{"compound": "TaReSi4", "space_group": "C2/m, No. 12", "method": "GGA-PBE", "average DOS within approximately ±0.2 eV of the Fermi level [states/eV per atom]": 0.203}
{"compound": "Li2AgSn2", "space_group": "I41/amd, No. 141", "system": "(001) surface plane, 9.9 Å thick layer", "method": "WC", "average DOS within approximately ±0.2 eV of the Fermi level [states/eV per atom]": 0.531}
{"compound": "manganese disulfide", "space_group": "Pa-3, No. 205", "system": "(001) surface plane, 10.9 Å thick layer", "method": "GGA-PBEsol", "average DOS within approximately ±0.2 eV of the Fermi level [states/eV per atom]": 0.765, "DOS spin polarization near E_F [%]": -58.90, "largest local spin magnetic moment μ_spin [μ_B]": 2.639}
{"compound": "Zr4PtZn", "space_group": "C2/m", "system": "(100) surface, 16.3 Å film", "method": "GGA-PBEsol", "average DOS within approximately ±0.2 eV of the Fermi level [states/eV per atom]": 1.113}
{"compound": "Ti2CuAl3", "space_group": "Cm", "system": "(010) surface, 3.8 Å film", "method": "GGA-PBE", "average DOS within approximately ±0.2 eV of the Fermi level [states/eV per atom]": 1.201}
{"compound": "titanium aluminide", "space_group": "P-3m1, No. 164", "system": "(10-10) surface plane, 7.7 Å thick layer", "method": "r²SCAN", "average DOS within approximately ±0.2 eV of the Fermi level [states/eV per atom]": 0.960}
{"compound": "1T'-tantalum ditelluride", "space_group": "C2/m, No. 12", "system": "two-dimensional (2D) nanosheet, 1L nanosheet", "method": "r2SCAN+D3(BJ)", "remark": "doubtful", "average DOS within approximately ±0.2 eV of the Fermi level [states/eV per atom]": 0.460}
{"compound": "V3B4", "space_group": "Immm, No. 71", "system": "(100) surface plane, 4.4 Å thick layer", "method": "LDA", "average DOS within approximately ±0.2 eV of the Fermi level [states/eV per atom]": 0.576}
{"compound": "AlCu", "space_group": "P-6m2, No. 187", "system": "(11-20) surface plane, 12.4 Å thick layer", "method": "r²SCAN", "average DOS within approximately ±0.2 eV of the Fermi level [states/eV per atom]": 0.282}
{"compound": "TaMnGe4", "space_group": "C2/m, No. 12", "system": "(100) surface plane, 12.4 Å thick layer", "method": "GGA-PBEsol", "average DOS within approximately ±0.2 eV of the Fermi level [states/eV per atom]": 0.546, "DOS spin polarization near E_F [%]": 9.77, "largest local spin magnetic moment μ_spin [μ_B]": 1.721}
{"compound": "hexagonal close-packed yttrium", "system": "(11-20) surface plane, 9.0 Å thick layer", "method": "r²SCAN", "average DOS within approximately ±0.2 eV of the Fermi level [states/eV per atom]": 1.869}
{"compound": "AuCu2", "space_group": "P-3m1, No. 164", "system": "(11-20) surface plane, 4.1 Å thick layer", "method": "LDA", "average DOS within approximately ±0.2 eV of the Fermi level [states/eV per atom]": 0.318}
{"compound": "Mo", "space_group": "Im-3m", "system": "(111) surface, 7.2 Å film", "method": "SCAN", "average DOS within approximately ±0.2 eV of the Fermi level [states/eV per atom]": 0.904}
{"compound": "CuSn4", "space_group": "Ccce, No. 68", "system": "(110) surface plane, 11.4 Å thick layer", "method": "AM05", "average DOS within approximately ±0.2 eV of the Fermi level [states/eV per atom]": 0.460}
{"compound": "BaSb2", "space_group": "C2/m", "system": "(010) surface, 5.1 Å film", "method": "GGA-PBE", "average DOS within approximately ±0.2 eV of the Fermi level [states/eV per atom]": 0.668}
{"compound": "Ti2CO", "space_group": "R-3m, No. 166", "system": "(11-20) surface plane, 9.0 Å thick layer", "method": "LDA", "average DOS within approximately ±0.2 eV of the Fermi level [states/eV per atom]": 0.339}
{"compound": "nickel monoaluminide", "system": "thin (110)-oriented layer, about 14 Å thick, with platinum in place of the outermost aluminum", "method": "GGA-PBEsol", "average DOS within approximately ±0.2 eV of the Fermi level [states/eV per atom]": 0.560}
{"compound": "WAl2", "space_group": "Cmmm, No. 65", "system": "(100) surface plane, 5.5 Å thick layer", "method": "optB88-vdW", "average DOS within approximately ±0.2 eV of the Fermi level [states/eV per atom]": 0.779}
{"compound": "strontium subnitride", "space_group": "R-3m, No. 166", "method": "GGA-PBEsol", "average DOS within approximately ±0.2 eV of the Fermi level [states/eV per atom]": 0.322, "Fermi velocity averaged over the Fermi surface [10⁵ m/s]": 4.644}
{"compound": "MgCd3", "system": "thin (111)-oriented layer, ca. 10 Å thick", "method": "PBEsol+SOC", "average DOS within approximately ±0.2 eV of the Fermi level [states/eV per atom]": 0.447}
{"compound": "CaSb2", "space_group": "P21/m", "method": "GGA-PBE", "average DOS within approximately ±0.2 eV of the Fermi level [states/eV per atom]": 0.335}
{"compound": "MoRu", "space_group": "P-6m2", "method": "r²SCAN", "average DOS within approximately ±0.2 eV of the Fermi level [states/eV per atom]": 0.862, "Fermi velocity averaged over the Fermi surface [10⁵ m/s]": 5.188}
{"compound": "TaNb3N4", "space_group": "P-6m2, No. 187", "system": "(11-20) surface plane, 5.9 Å thick layer", "method": "r²SCAN", "average DOS within approximately ±0.2 eV of the Fermi level [states/eV per atom]": 0.554}
{"compound": "NbSeTe", "space_group": "P63mc, No. 186", "system": "two-dimensional (2D) nanosheet, 1L nanosheet", "method": "PBE+D3(BJ)", "average DOS within approximately ±0.2 eV of the Fermi level [states/eV per atom]": 1.035}
{"compound": "permingeatite (Cu3SbSe4)", "system": "(100) surface plane, 8.4 Å thick layer", "method": "WC", "average DOS within approximately ±0.2 eV of the Fermi level [states/eV per atom]": 0.677}
{"compound": "Al3Zn", "space_group": "Pm-3m, No. 221", "method": "GGA-PBE", "average DOS within approximately ±0.2 eV of the Fermi level [states/eV per atom]": 0.373, "Fermi velocity averaged over the Fermi surface [10⁵ m/s]": 14.42}
{"compound": "Ni2GeSi", "space_group": "Pmc21, No. 26", "system": "(010) surface plane, 16.9 Å thick layer", "method": "optB86b-vdW", "average DOS within approximately ±0.2 eV of the Fermi level [states/eV per atom]": 0.434}
{"compound": "CoNiSi4", "system": "thin (11-20)-oriented layer, slab thickness ca. 9 Å, Miller indices {110} referred to the underlying cubic lattice", "method": "GGA-PBE", "average DOS within approximately ±0.2 eV of the Fermi level [states/eV per atom]": 0.391}
{"compound": "Ga2NP", "space_group": "R3m, No. 160", "method": "optB88-vdW", "average DOS within approximately ±0.2 eV of the Fermi level [states/eV per atom]": 0.080}
{"compound": "WGeSi", "space_group": "I4mm, No. 107", "system": "(100) surface plane, 4.9 Å thick layer", "method": "optB86b-vdW", "average DOS within approximately ±0.2 eV of the Fermi level [states/eV per atom]": 0.477}
{"compound": "CoCu", "space_group": "P-6m2, No. 187", "system": "(11-20) surface plane, 7.4 Å thick layer", "method": "GGA-PBEsol", "average DOS within approximately ±0.2 eV of the Fermi level [states/eV per atom]": 1.165, "DOS spin polarization near E_F [%]": -66.96, "largest local spin magnetic moment μ_spin [μ_B]": 1.805}
{"compound": "Pt2SeTe3", "space_group": "Cm, No. 8", "system": "(010) surface plane, 8.0 Å thick layer", "method": "GGA-PBE", "average DOS within approximately ±0.2 eV of the Fermi level [states/eV per atom]": 0.620}